Calculated properties

| Formula | Space group | Case | Method | Theoretical E$_{g}$ (direct) [eV] |
|---|---|---|---|---|
| AlYN$_{2}$(11$\bar{2}$0) surface | No. 166 | 6.4 Å thick film | HSE06 | 2.279 |